Computed values

Crystal, Space group, System, Theory, Remark, Result, measured
Pb3CdSeTe3, Amm2, -, GGA-PBEsol, -, volume per atom 31.5 Å³ per atom, -
Pb2Sn2SeSTe2, P2/m, -, GAM, doubtful, electron effective mass m* 0.14 m0, -
CdHgS2, C2, "+2.4% biaxial strain in the (010) plane, other dimensions held", r²SCAN, -, average nearest-neighbor distance 2.439 Å; longest S–X distance (X = first-shell neighbor) 2.832 Å, -
Mg5ZnO6, R32, (0001)-plane biaxial strain: -0.5%, HSE, -, computed energy band gap 4.46 eV, -
Cu2HgPbS4, I-42m, (001)-plane biaxial strain: -1%, GGA-PBEsol, -, softest optical mode frequency at q = 0 (negative if unstable) 47.60 cm^-1, -
LiLaSe2, R-3m, -, HSE, -, computed minimum direct energy gap 3.271 eV, -
Rh5Ge3, Cmmm, on the lattice of Rh5Sn3, HISS, -, computed energy band gap 0.00 eV, "unstrained Rh5Ge3 (Pbam): band gap = 0 eV (a metal, no gap)"
Cd4ZnHgSe6, P1, -, revPBE0, -, frequency of the highest optical mode at Γ in the computed cell 189.7 cm^-1; alloy formation enthalpy from the Cc parent compounds Cd2HgSe3 and Cd2ZnSe3 2.908 meV/atom, -